Calculated properties

Cs2PbCl2IBr (space group Fmm2, No. 42) / HSE06 / mixing energy relative to Cs2PbCl2Br2 and Cs2PbCl2I2 in the I4/mmm structure 1.686 meV atom⁻¹